Relaxed structures from a DFT study of Si on Te's site in Bi3SbTe6 (R-3m)

They can include metastable forms and reference structures, such as a clean host or a free molecule. Learned potentials proposed many of the starting structures, and made any amorphous part.

A periodic cell (Bi36Sb12SiTe71, charge +1, atomic moments summing to 0.6 μB), relaxed in r2SCAN+rVV10:
120
Lattice="-4.3691 -12.6126 10.4233 -13.1074 2.5225 10.4233 -13.1074 -2.5225 -10.4233" pbc="T T T"
Te -13.099 -2.516 -10.382
Te -15.191 -3.713 -6.444
Te -11.1 -3.69 -6.417
Si -13.211 -2.814 -4.888
Te -15.386 -6.309 -3.802
Te -17.452 -2.583 -3.735
Te -8.74 -2.565 -3.71
Bi -13.151 -4.733 -2.725
Bi -15.177 -1.351 -2.202
Sb -8.824 -5.065 -2.063
Bi -6.487 -1.257 -2.075
Bi -15.263 -8.866 -1.964
Sb -17.45 -5.065 -1.995
Bi -19.671 -1.235 -2.016
Bi -10.82 -1.189 -1.869
Te -17.355 -0.056 -0.077
Te -8.774 -0.025 -0.054
Te -15.283 -11.364 0.014
Te -21.839 -7.566 0.037
Te -17.464 -7.573 0.011
Te -8.73 -7.566 0.032
Te -13.084 -7.509 -0.007
Te -24.039 -3.773 0.05
Te -15.26 -3.795 0
Te -10.939 -3.808 0.018
Te -21.834 -0.007 0.025
Te -13.108 -0.002 0.027
Te -4.38 0.002 0.024
Te -19.693 -3.756 0.081
Te -6.52 -3.767 0.097
Sb -4.552 -2.624 1.94
Bi -21.825 -10.082 2.045
Bi -13.085 -10.014 1.963
Bi -15.267 -6.288 2.033
Sb -21.689 -2.574 2.025
Bi -17.352 -2.56 1.995
Bi -8.849 -2.593 2.049
Sb -13.107 -2.528 2.007
Bi -19.61 -13.854 2.094
Bi -15.255 -13.84 2.144
Sb -17.438 -10.089 2.058
Bi -6.593 -6.366 2.106
Bi -24.02 -6.295 2.074
Bi -19.591 -6.326 2.088
Bi -10.92 -6.309 2.066
Bi -26.205 -2.53 2.09
Te -15.339 -8.877 3.743
Te -19.686 -1.329 3.742
Te -6.532 -1.332 3.75
Te -17.474 -12.569 3.835
Te -13.057 -12.601 3.79
Te -24.083 -8.877 3.768
Te -19.593 -8.887 3.775
Te -10.877 -8.878 3.757
Te -6.619 -8.906 3.803
Te -21.802 -4.991 3.762
Te -17.443 -5.048 3.821
Te -13.116 -4.987 3.765
Te -4.411 -4.995 3.753
Te -15.214 -1.302 3.769
Te -11.02 -1.309 3.779
Te -21.829 -12.6 3.867
Te -8.764 -5.059 3.853
Te -26.212 -5.05 3.854
Te -21.843 -7.556 6.645
Te -13.093 -7.537 6.616
Te -23.933 -3.796 6.606
Te -17.426 -0.003 6.621
Te -8.727 0.009 6.635
Te -24.072 -11.314 6.684
Te -19.571 -11.338 6.676
Te -15.318 -11.339 6.713
Te -10.843 -11.313 6.678
Te -6.594 -11.324 6.701
Te -26.193 -7.637 6.707
Te -17.456 -7.63 6.704
Te -8.722 -7.627 6.704
Te -4.338 -7.549 6.651
Te -19.702 -3.741 6.714
Te -15.216 -3.745 6.708
Te -10.973 -3.746 6.712
Te -6.49 -3.737 6.719
Te -13.09 -0.063 6.717
Sb -26.207 -10.117 8.427
Bi -21.828 -10.093 8.392
Sb -17.465 -10.105 8.418
Sb -8.728 -10.098 8.436
Bi -4.366 -10.086 8.391
Bi -13.092 -10.037 8.363
Bi -24.042 -6.345 8.445
Bi -19.677 -6.324 8.415
Bi -15.281 -6.323 8.416
Bi -10.917 -6.323 8.421
Bi -6.54 -6.327 8.412
Bi -17.451 -2.525 8.383
Bi -8.761 -2.51 8.391
Bi -15.275 1.26 8.434
Bi -10.907 1.251 8.406
Sb -13.1 -2.523 8.458
Te -10.926 -8.852 10.445
Te -23.999 -8.848 10.42
Te -19.65 -8.836 10.444
Te -15.284 -8.842 10.444
Te -6.558 -8.844 10.437
Te -17.471 -5.046 10.462
Te -13.095 -5.047 10.47
Te -15.276 -1.256 10.479
Bi -24.005 -11.387 12.475
Bi -19.634 -11.347 12.492
Bi -15.326 -11.35 12.502
Sb -21.835 -7.581 12.463
Bi -17.458 -7.581 12.494
Sb -13.09 -7.572 12.468
Bi -15.274 -3.791 12.498
Bi -10.841 -11.33 12.588
Te -21.846 -10.047 14.19
Te -13.116 -10.042 14.205
Te -15.233 -6.355 14.207
Te -17.474 -10.103 14.269
Te -15.214 -8.796 17.116

A periodic cell (Bi36Sb12SiTe71, charge +3, atomic moments summing to 0.6 μB), relaxed in r2SCAN+rVV10:
120
Lattice="-4.3691 -12.6126 10.4233 -13.1074 2.5225 10.4233 -13.1074 -2.5225 -10.4233" pbc="T T T"
Te -15.306 -3.793 -6.842
Si -14.962 -3.601 -4.275
Te -15.322 -6.205 -3.7
Te -10.914 -6.233 -3.719
Te -17.353 -2.625 -3.729
Te -8.795 -2.554 -3.744
Sb -8.805 -5.069 -2.088
Bi -6.554 -1.262 -2.103
Bi -15.333 -8.988 -1.97
Bi -15.173 -1.24 -1.965
Bi -19.792 -1.171 -1.913
Bi -10.897 -1.189 -1.917
Sb -17.525 -5.077 -1.842
Bi -13.102 -5.144 -1.802
Te -8.827 -0.033 -0.08
Te -15.295 -11.354 -0.027
Te -19.656 -11.319 -0.014
Te -17.49 -7.563 0.014
Te -8.766 -7.561 0.001
Te -13.119 -7.529 -0.034
Te -24 -3.776 -0.011
Te -19.658 -3.786 0.009
Te -10.929 -3.778 0.039
Te -6.57 -3.766 0.038
Te -17.454 -0.007 0.015
Te -15.323 -3.77 0.077
Bi -19.678 -13.758 1.923
Bi -26.123 -2.593 1.943
Sb -4.521 -2.608 1.861
Bi -21.863 -10.064 2.006
Bi -24.047 -6.305 2.019
Bi -15.333 -13.868 2.068
Bi -13.096 -10.168 2.127
Sb -17.485 -10.063 2.076
Bi -19.667 -6.293 2.062
Bi -15.323 -6.267 2.112
Bi -10.899 -6.281 2.093
Bi -6.572 -6.332 2.059
Sb -21.839 -2.527 2.083
Bi -17.479 -2.519 2.11
Sb -13.112 -2.497 2.083
Bi -8.763 -2.526 2.121
Te -17.505 -12.557 3.736
Te -24.097 -8.856 3.737
Te -4.396 -4.97 3.717
Te -23.989 -1.281 3.73
Te -6.501 -1.293 3.725
Te -21.846 -12.6 3.792
Te -13.127 -12.629 3.832
Te -19.633 -8.875 3.768
Te -15.371 -8.871 3.786
Te -10.885 -8.872 3.759
Te -6.634 -8.877 3.758
Te -26.208 -5.034 3.796
Te -21.878 -4.97 3.772
Te -13.124 -4.978 3.79
Te -19.754 -1.266 3.798
Te -15.261 -1.28 3.797
Te -11.006 -1.272 3.8
Te -17.509 -5.046 3.858
Te -8.744 -5.047 3.851
Te -21.843 -7.587 6.602
Te -4.365 -7.563 6.593
Te -13.112 -7.542 6.592
Te -17.48 0.004 6.586
Te -8.713 0.035 6.617
Te -19.584 -11.357 6.695
Te -24.088 -11.325 6.682
Te -15.367 -11.328 6.69
Te -10.868 -11.301 6.655
Te -6.626 -11.317 6.655
Te -26.229 -7.619 6.667
Te -17.487 -7.634 6.681
Te -8.74 -7.615 6.657
Te -19.738 -3.749 6.658
Te -15.243 -3.748 6.674
Te -10.974 -3.735 6.66
Te -6.461 -3.718 6.695
Te -13.124 -0.058 6.654
Bi -4.4 -10.104 8.337
Bi -13.126 -10.046 8.344
Bi -6.566 -6.294 8.328
Bi -8.736 -2.508 8.332
Bi -10.95 1.251 8.329
Sb -26.232 -10.09 8.354
Bi -21.842 -10.091 8.379
Sb -17.489 -10.086 8.409
Sb -8.764 -10.09 8.384
Bi -24.007 -6.362 8.365
Bi -19.689 -6.318 8.395
Bi -15.302 -6.326 8.38
Bi -10.939 -6.3 8.371
Bi -17.494 -2.522 8.355
Sb -13.131 -2.529 8.387
Bi -15.327 1.251 8.364
Te -26.226 -12.598 10.379
Te -8.774 -12.599 10.39
Te -24.056 -8.818 10.416
Te -19.685 -8.828 10.432
Te -15.296 -8.829 10.427
Te -10.936 -8.829 10.406
Te -17.493 -5.038 10.419
Te -13.11 -5.034 10.417
Te -8.732 -5.034 10.414
Te -15.299 -1.257 10.399
Te -17.499 -12.588 10.474
Sb -21.844 -7.557 12.418
Sb -13.114 -7.54 12.421
Bi -23.995 -11.359 12.456
Bi -19.657 -11.319 12.513
Bi -15.307 -11.3 12.522
Bi -10.874 -11.298 12.495
Bi -17.474 -7.557 12.467
Bi -15.284 -3.762 12.46
Te -21.884 -10.017 14.182
Te -13.112 -10.004 14.179
Te -15.243 -6.326 14.164
Te -17.49 -10.065 14.262
Te -15.241 -8.79 17.063
Te -17.468 -10.076 20.824

A periodic cell (Bi36Sb12SiTe71, charge -2), relaxed in r2SCAN+rVV10:
120
Lattice="-4.3691 -12.6126 10.4233 -13.1074 2.5225 10.4233 -13.1074 -2.5225 -10.4233" pbc="T T T"
Te -13.107 -2.522 -10.408
Te -15.325 -3.804 -6.632
Te -10.885 -3.796 -6.633
Si -13.107 -2.525 -3.987
Te -8.749 -2.613 -3.752
Te -15.373 -6.251 -3.743
Te -17.463 -2.618 -3.748
Bi -13.11 -4.766 -2.309
Bi -15.053 -1.411 -2.31
Bi -11.165 -1.406 -2.307
Bi -15.275 -8.791 -2.009
Sb -17.468 -5.038 -1.981
Sb -8.754 -5.028 -1.997
Bi -19.622 -1.27 -2.013
Bi -6.588 -1.271 -2.019
Te -19.661 -11.361 0.017
Te -15.293 -11.353 0.008
Te -21.851 -7.569 0.011
Te -17.478 -7.575 0.006
Te -13.099 -7.558 0.01
Te -8.734 -7.564 0.004
Te -24.036 -3.779 0.018
Te -19.67 -3.779 0.007
Te -15.282 -3.777 -0.001
Te -10.928 -3.779 0.011
Te -6.547 -3.782 0.016
Te -21.846 -0.002 0.009
Te -17.462 0.005 0.013
Te -13.105 -0.004 0.012
Te -8.748 -0.004 0.027
Te -4.367 -0.004 0.016
Bi -13.091 -10.044 1.993
Bi -24.034 -6.297 2.042
Bi -19.639 -6.295 2.043
Bi -15.279 -6.275 1.987
Bi -10.927 -6.273 1.991
Bi -6.572 -6.29 2.043
Bi -17.444 -2.525 1.986
Sb -13.105 -2.518 1.976
Bi -8.77 -2.534 1.996
Bi -19.675 -13.863 2.079
Bi -15.244 -13.84 2.085
Bi -21.846 -10.125 2.053
Sb -17.457 -10.1 2.058
Bi -26.207 -2.509 2.068
Sb -21.843 -2.491 2.06
Sb -4.362 -2.498 2.052
Te -24.087 -8.861 3.735
Te -19.597 -8.854 3.737
Te -10.856 -8.855 3.723
Te -6.611 -8.861 3.736
Te -15.343 -8.849 3.723
Te -21.837 -4.977 3.737
Te -13.106 -4.968 3.716
Te -4.372 -4.976 3.739
Te -19.706 -1.295 3.725
Te -15.227 -1.298 3.716
Te -10.99 -1.3 3.723
Te -6.502 -1.3 3.732
Te -21.85 -12.615 3.804
Te -17.471 -12.569 3.784
Te -13.087 -12.599 3.787
Te -26.211 -5.042 3.806
Te -17.459 -5.034 3.771
Te -8.749 -5.04 3.784
Te -24.08 -11.317 6.715
Te -19.572 -11.315 6.666
Te -15.378 -11.322 6.663
Te -10.872 -11.324 6.713
Te -6.618 -11.316 6.715
Te -26.211 -7.631 6.718
Te -21.849 -7.571 6.655
Te -17.475 -7.64 6.711
Te -13.115 -7.59 6.65
Te -8.742 -7.649 6.713
Te -4.359 -7.56 6.662
Te -6.496 -3.753 6.723
Te -23.948 -3.723 6.672
Te -19.718 -3.742 6.718
Te -15.23 -3.747 6.712
Te -10.989 -3.75 6.712
Te -13.108 -0.071 6.716
Te -17.492 0.006 6.659
Te -8.723 0.007 6.658
Bi -21.819 -10.113 8.4
Sb -17.482 -10.124 8.413
Bi -13.139 -10.127 8.397
Sb -8.741 -10.101 8.444
Bi -4.361 -10.077 8.413
Bi -24.032 -6.27 8.4
Bi -19.676 -6.316 8.396
Bi -15.288 -6.319 8.4
Bi -10.939 -6.323 8.401
Bi -6.544 -6.318 8.412
Bi -17.477 -2.507 8.408
Sb -13.109 -2.52 8.447
Bi -8.742 -2.512 8.409
Bi -15.299 1.26 8.418
Bi -10.909 1.259 8.415
Sb -26.205 -10.088 8.45
Te -24.017 -8.822 10.42
Te -19.652 -8.826 10.431
Te -15.29 -8.828 10.434
Te -10.926 -8.83 10.431
Te -17.473 -5.046 10.437
Te -13.105 -5.041 10.434
Te -15.284 -1.257 10.442
Bi -23.984 -11.356 12.415
Bi -19.638 -11.369 12.416
Bi -15.322 -11.374 12.42
Bi -10.979 -11.384 12.414
Sb -21.847 -7.567 12.445
Sb -13.106 -7.584 12.438
Bi -17.476 -7.592 12.468
Bi -15.282 -3.774 12.462
Te -21.837 -10.018 14.148
Te -13.113 -10.02 14.149
Te -17.477 -10.1 14.21
Te -15.227 -6.342 14.156
Te -15.223 -8.791 17.14

A periodic cell (Bi36Sb12SiTe71), relaxed in r2SCAN+rVV10:
120
Lattice="-4.3691 -12.6126 10.4233 -13.1074 2.5225 10.4233 -13.1074 -2.5225 -10.4233" pbc="T T T"
Te -13.111 -2.531 -10.382
Te -15.425 -3.965 -6.68
Te -15.382 -6.302 -3.818
Te -17.513 -2.565 -3.78
Te -8.722 -2.571 -3.774
Si -13.105 -2.278 -3.833
Bi -13.126 -4.821 -2.497
Bi -11.023 -1.244 -2.26
Bi -15.172 -1.234 -2.242
Sb -17.469 -4.953 -2.111
Bi -15.268 -8.898 -2.026
Sb -8.771 -5.012 -2.012
Bi -6.569 -1.253 -2.044
Bi -19.694 -1.23 -2.008
Te -13.129 -7.509 -0.06
Te -15.278 -3.763 -0.067
Te -10.968 -3.765 -0.077
Te -6.596 -3.806 -0.051
Te -19.657 -11.387 0.028
Te -15.298 -11.366 -0.016
Te -21.836 -7.586 0.018
Te -24.025 -3.803 0.014
Te -19.625 -3.821 -0.031
Te -17.474 -7.648 0.079
Te -4.329 0.012 0.071
Sb -17.465 -9.866 1.909
Bi -10.929 -6.259 1.949
Sb -13.102 -2.48 1.931
Bi -8.806 -2.541 1.943
Bi -21.831 -10.141 2.035
Bi -13.123 -10.031 1.959
Bi -24.043 -6.337 2.02
Bi -6.599 -6.31 2.014
Bi -15.245 -6.182 2.005
Bi -26.22 -2.594 1.989
Sb -4.439 -2.569 2.015
Sb -21.789 -2.541 2.009
Bi -17.421 -2.51 1.958
Bi -19.665 -6.243 2.067
Bi -19.701 -14.009 2.2
Bi -15.265 -13.971 2.243
Te -24.092 -8.891 3.728
Te -6.632 -8.862 3.71
Te -19.582 -8.829 3.71
Te -15.347 -8.778 3.674
Te -10.878 -8.83 3.678
Te -21.85 -4.979 3.739
Te -8.767 -5.039 3.745
Te -4.407 -5.019 3.718
Te -13.077 -4.92 3.697
Te -23.908 -1.421 3.745
Te -19.685 -1.296 3.709
Te -15.217 -1.279 3.685
Te -10.999 -1.29 3.688
Te -6.549 -1.338 3.71
Te -21.863 -12.636 3.824
Te -13.095 -12.574 3.792
Te -26.227 -5.082 3.775
Te -17.454 -4.997 3.775
Te -17.487 -13.418 4.41
Te -15.341 -11.236 6.647
Te -21.873 -7.573 6.625
Te -13.104 -7.562 6.63
Te -4.38 -7.607 6.646
Te -23.972 -3.756 6.606
Te -17.478 0.02 6.644
Te -24.111 -11.33 6.7
Te -10.855 -11.304 6.702
Te -6.628 -11.33 6.715
Te -19.623 -11.247 6.653
Te -26.228 -7.667 6.685
Te -8.748 -7.658 6.706
Te -17.477 -7.619 6.679
Te -10.986 -3.756 6.705
Te -6.495 -3.783 6.701
Te -19.743 -3.735 6.674
Te -15.227 -3.739 6.686
Te -13.115 -0.073 6.711
Te -8.751 -0.005 6.666
Sb -26.249 -10.091 8.433
Bi -21.862 -10.071 8.39
Sb -17.483 -10.059 8.416
Bi -13.111 -10.074 8.383
Sb -8.733 -10.093 8.447
Bi -4.379 -10.109 8.411
Bi -6.566 -6.389 8.403
Bi -24.056 -6.297 8.403
Bi -19.688 -6.302 8.361
Bi -15.294 -6.305 8.375
Bi -10.94 -6.315 8.407
Bi -17.5 -2.513 8.36
Sb -13.115 -2.529 8.426
Bi -8.728 -2.536 8.387
Bi -10.943 1.245 8.424
Bi -15.292 1.255 8.426
Te -21.875 -12.59 10.432
Te -17.484 -12.597 10.38
Te -13.095 -12.591 10.436
Te -24.051 -8.806 10.399
Te -19.667 -8.816 10.389
Te -15.303 -8.818 10.405
Te -10.917 -8.828 10.445
Te -13.11 -5.05 10.428
Te -21.865 -5.038 10.376
Te -17.49 -5.047 10.402
Te -15.303 -1.282 10.427
Te -26.273 -12.588 10.482
Bi -24.011 -11.352 12.439
Bi -10.969 -11.388 12.434
Bi -19.649 -11.335 12.409
Bi -15.315 -11.343 12.417
Sb -21.868 -7.555 12.423
Bi -17.487 -7.583 12.443
Sb -13.105 -7.588 12.435
Bi -15.303 -3.808 12.444
Te -21.841 -9.998 14.131
Te -13.131 -10.03 14.15
Te -15.247 -6.36 14.146
Te -17.486 -10.091 14.193
Te -15.248 -8.817 17.131

A periodic cell (Bi36Sb12SiTe71, charge +2), relaxed in r2SCAN+rVV10:
120
Lattice="-4.3691 -12.6126 10.4233 -13.1074 2.5225 10.4233 -13.1074 -2.5225 -10.4233" pbc="T T T"
Te -13.091 -2.517 -10.357
Te -15.348 -3.766 -6.521
Te -11.44 -3.383 -6.051
Si -13.618 -3.103 -4.653
Te -15.425 -6.42 -3.79
Te -17.474 -2.594 -3.79
Te -8.682 -2.574 -3.694
Bi -14.994 -1.397 -2.656
Bi -13.167 -4.969 -2.487
Sb -17.397 -5.098 -2.061
Sb -8.792 -5.073 -2.063
Bi -6.456 -1.267 -2.076
Bi -15.267 -8.934 -1.954
Bi -19.676 -1.18 -1.982
Bi -10.756 -1.167 -1.859
Te -15.262 -3.773 -0.073
Te -8.74 -0.017 -0.055
Te -19.666 -11.356 0.035
Te -21.838 -7.555 0.036
Te -17.484 -7.52 -0.021
Te -13.092 -7.536 -0.028
Te -10.944 -3.821 -0.045
Te -17.395 -0.031 -0.042
Te -13.122 -0.018 -0.044
Te -15.284 -11.404 0.058
Te -24.041 -3.763 0.057
Te -6.531 -3.78 0.072
Te -19.705 -3.743 0.089
Te -4.369 0.003 0.051
Bi -15.248 -6.235 1.948
Sb -21.609 -2.623 1.937
Sb -4.594 -2.645 1.931
Sb -13.1 -2.531 1.939
Bi -19.648 -13.799 2.013
Bi -21.849 -10.058 2.022
Sb -17.444 -10.011 2.026
Bi -13.099 -10.047 2.021
Bi -24.026 -6.285 2.047
Bi -10.92 -6.319 2.032
Bi -8.857 -2.592 2.043
Bi -17.335 -2.537 2
Bi -6.604 -6.38 2.076
Bi -19.577 -6.324 2.087
Bi -15.324 -13.771 2.227
Bi -26.244 -2.5 2.159
Te -24.092 -8.863 3.745
Te -10.847 -8.868 3.73
Te -15.331 -8.822 3.716
Te -21.779 -4.97 3.733
Te -13.099 -4.958 3.701
Te -4.431 -5.004 3.734
Te -19.626 -1.322 3.697
Te -15.17 -1.298 3.72
Te -11.032 -1.302 3.72
Te -6.571 -1.331 3.725
Te -21.827 -12.573 3.83
Te -13.043 -12.588 3.789
Te -17.516 -12.413 3.761
Te -19.59 -8.857 3.755
Te -6.614 -8.909 3.763
Te -26.204 -5.05 3.841
Te -8.767 -5.06 3.816
Te -17.405 -5.033 3.785
Te -19.587 -11.277 6.616
Te -13.094 -7.526 6.632
Te -23.921 -3.814 6.627
Te -17.402 -0.01 6.648
Te -24.096 -11.305 6.707
Te -15.322 -11.329 6.713
Te -10.833 -11.315 6.693
Te -6.612 -11.333 6.731
Te -26.213 -7.65 6.715
Te -21.834 -7.569 6.661
Te -17.458 -7.63 6.71
Te -8.744 -7.646 6.727
Te -4.365 -7.585 6.677
Te -19.672 -3.74 6.722
Te -15.21 -3.736 6.73
Te -11.006 -3.741 6.736
Te -6.519 -3.734 6.715
Te -13.109 -0.074 6.741
Te -8.738 0.017 6.665
Sb -26.212 -10.129 8.436
Bi -21.829 -10.106 8.441
Sb -17.432 -10.093 8.433
Bi -4.376 -10.107 8.417
Bi -13.084 -10.026 8.351
Bi -24.019 -6.363 8.435
Bi -19.659 -6.331 8.413
Bi -15.279 -6.308 8.411
Bi -10.919 -6.314 8.439
Bi -6.552 -6.298 8.386
Bi -17.443 -2.53 8.389
Bi -8.794 -2.487 8.397
Bi -10.914 1.257 8.409
Sb -8.736 -10.104 8.455
Sb -13.092 -2.512 8.486
Bi -15.262 1.274 8.463
Te -26.204 -12.604 10.417
Te -24.008 -8.843 10.407
Te -19.641 -8.834 10.422
Te -15.293 -8.838 10.413
Te -10.932 -8.848 10.446
Te -21.838 -5.049 10.428
Te -17.461 -5.034 10.465
Te -13.102 -5.039 10.473
Te -15.235 -1.21 10.566
Bi -23.966 -11.402 12.4
Bi -15.363 -11.364 12.426
Bi -19.635 -11.347 12.45
Sb -21.836 -7.585 12.433
Bi -17.458 -7.585 12.479
Sb -13.1 -7.572 12.467
Bi -15.286 -3.793 12.495
Bi -10.86 -11.31 12.581
Te -21.826 -10.041 14.138
Te -17.466 -10.103 14.222
Te -13.138 -10.037 14.16
Te -15.227 -6.359 14.186
Te -15.24 -8.803 17.137

A periodic cell (Bi36Sb12SiTe71, charge +4), relaxed in r2SCAN+rVV10:
120
Lattice="-4.3691 -12.6126 10.4233 -13.1074 2.5225 10.4233 -13.1074 -2.5225 -10.4233" pbc="T T T"
Te -15.34 -3.832 -6.682
Te -15.325 -6.253 -3.702
Te -10.876 -6.226 -3.691
Te -17.432 -2.569 -3.703
Te -8.755 -2.58 -3.677
Bi -15.319 -8.881 -2.082
Sb -17.469 -4.997 -2.073
Bi -19.685 -1.27 -2.084
Bi -6.516 -1.288 -2.078
Sb -8.735 -5.048 -1.963
Bi -13.11 -5.187 -1.855
Bi -15.336 -1.183 -1.842
Bi -10.813 -1.212 -1.827
Te -17.462 -15.124 0.029
Te -19.646 -11.337 0.027
Te -15.262 -11.314 0.01
Te -21.824 -7.557 0.027
Te -8.748 -7.557 0.026
Te -13.101 -7.508 -0.042
Te -24.003 -3.769 0.025
Te -19.642 -3.752 0.029
Te -6.545 -3.761 0.027
Te -17.417 -0.019 -0.038
Te -8.774 -0.022 -0.037
Te -4.39 0.006 0.024
Te -17.454 -7.562 0.059
Te -15.297 -3.762 0.059
Te -10.907 -3.773 0.059
Sb -17.477 -9.893 1.864
Bi -19.746 -13.968 1.991
Bi -15.219 -13.984 1.968
Bi -24.034 -6.268 2.04
Bi -6.541 -6.276 2.032
Bi -19.663 -6.22 2.04
Bi -26.208 -2.548 2.048
Sb -21.827 -2.53 1.999
Sb -4.363 -2.544 2.019
Bi -21.753 -10.037 2.079
Bi -10.879 -6.265 2.1
Bi -15.29 -6.217 2.118
Bi -17.46 -2.523 2.105
Sb -13.091 -2.489 2.064
Bi -8.718 -2.542 2.109
Bi -13.178 -10.134 2.179
Te -17.47 -12.586 3.64
Te -24.07 -8.852 3.742
Te -19.557 -8.812 3.738
Te -4.357 -4.971 3.748
Te -23.958 -1.295 3.737
Te -21.826 -12.601 3.825
Te -10.858 -8.857 3.764
Te -15.376 -8.828 3.764
Te -6.606 -8.835 3.757
Te -26.199 -5.037 3.816
Te -8.713 -5.039 3.84
Te -21.844 -4.946 3.753
Te -13.082 -4.949 3.789
Te -19.719 -1.271 3.771
Te -15.214 -1.27 3.782
Te -10.966 -1.274 3.78
Te -6.469 -1.294 3.774
Te -13.108 -12.626 3.85
Te -17.478 -5.018 3.853
Si -17.491 -12.934 6.216
Te -21.837 -7.57 6.645
Te -4.384 -7.581 6.617
Te -17.448 -0.004 6.627
Te -8.745 0.001 6.623
Te -15.442 -11.355 6.732
Te -24.093 -11.29 6.722
Te -19.54 -11.344 6.722
Te -10.827 -11.283 6.729
Te -6.593 -11.317 6.702
Te -26.212 -7.631 6.677
Te -8.722 -7.622 6.71
Te -13.074 -7.548 6.667
Te -19.727 -3.717 6.717
Te -15.219 -3.719 6.713
Te -10.967 -3.715 6.713
Te -6.479 -3.74 6.703
Te -13.099 -0.062 6.717
Te -17.47 -7.606 6.759
Sb -26.257 -10.078 8.394
Sb -8.689 -10.08 8.412
Bi -4.367 -10.081 8.396
Bi -23.997 -6.294 8.352
Bi -19.672 -6.257 8.414
Bi -15.256 -6.262 8.404
Bi -10.907 -6.252 8.4
Bi -6.546 -6.318 8.394
Bi -17.472 -2.502 8.419
Sb -13.1 -2.514 8.438
Bi -8.718 -2.493 8.41
Bi -15.3 1.247 8.396
Bi -10.91 1.25 8.394
Bi -21.998 -9.964 8.542
Bi -12.937 -9.958 8.532
Sb -17.469 -9.936 8.626
Te -26.17 -12.591 10.439
Te -24.044 -8.788 10.406
Te -19.651 -8.807 10.44
Te -15.3 -8.817 10.425
Te -10.907 -8.823 10.418
Te -17.472 -5.033 10.441
Te -13.089 -5.034 10.448
Te -15.285 -1.251 10.443
Te -17.469 -12.57 10.494
Bi -19.621 -11.315 12.538
Bi -15.295 -11.313 12.547
Sb -21.841 -7.512 12.5
Bi -17.464 -7.533 12.504
Sb -13.08 -7.51 12.502
Bi -15.265 -3.751 12.475
Bi -24.052 -11.321 12.574
Bi -10.858 -11.317 12.583
Te -21.837 -9.987 14.201
Te -13.091 -9.99 14.206
Te -15.218 -6.318 14.183
Te -17.463 -10.056 14.27
Te -15.244 -8.797 17.121

A periodic cell (Bi18Sb6SiTe35), relaxed in r2SCAN+rVV10:
60
Lattice="-4.3691 -2.5225 -10.4233 8.7383 5.045 -10.4233 0 -15.1351 0" pbc="T T T"
Te 4.335 -5.071 -20.791
Sb 4.337 -7.597 -18.751
Bi 4.369 -0.052 -18.657
Te 2.224 -6.336 -17.073
Te 4.38 -10.056 -16.971
Te 4.384 -2.565 -16.996
Te 2.414 1.389 -16.645
Si 4.158 2.4 -14.91
Te -0.079 -12.688 -14.177
Te 2.223 -8.803 -14.187
Te 0.025 -5.072 -14.186
Te 2.082 -1.305 -14.178
Te 6.603 -1.251 -14.18
Te 6.49 -8.826 -14.103
Te 4.345 -5.133 -14.117
Bi 2.371 -11.5 -12.898
Bi 4.34 0.216 -12.882
Sb -0.046 -0.033 -12.451
Bi -2.175 -11.347 -12.371
Bi -0.006 -7.589 -12.405
Sb 4.359 -7.599 -12.404
Bi -2.132 -3.845 -12.436
Bi 2.198 -3.79 -12.383
Bi 6.539 -3.792 -12.405
Bi 6.688 3.85 -12.215
Te -2.196 -13.918 -10.383
Te 0.046 -10.14 -10.395
Te 4.36 -10.132 -10.377
Te 6.529 -6.358 -10.371
Te -2.23 -6.317 -10.374
Te 2.158 -6.332 -10.379
Te -0.036 -2.525 -10.386
Te 4.355 -2.461 -10.412
Te 6.517 1.265 -10.376
Te 8.73 5.029 -10.419
Te 2.206 1.268 -10.334
Sb 4.171 2.408 -8.538
Bi -0.039 -12.619 -8.361
Bi -2.138 -8.906 -8.422
Bi 4.336 -4.972 -8.435
Bi 2.168 -1.294 -8.367
Bi 2.197 -8.831 -8.333
Sb -0.027 -5.071 -8.337
Bi 6.559 -1.255 -8.33
Bi 6.513 -8.815 -8.239
Bi -2.136 -1.245 -8.205
Te 2.208 -11.416 -6.663
Te 4.328 0.047 -6.66
Te -2.269 -11.406 -6.626
Te 0.001 -7.531 -6.646
Te 4.351 -7.53 -6.588
Te -2.13 -3.812 -6.552
Te 2.102 -3.838 -6.641
Te 0.015 -0.002 -6.525
Te -0.001 -10.065 -3.759
Te 2.105 -6.297 -3.692
Te -0.023 -2.6 -3.679
Te 2.244 1.286 -3.714
Bi -0.014 -12.55 -2.014
Sb -0.017 -5.056 -1.973
